DFT results

[DFT-PBEsol] HfFeGe (space group I4/mmm), (001) surface plane, t_film = 6.6 Å: surface energy σ = 1.53 J m⁻²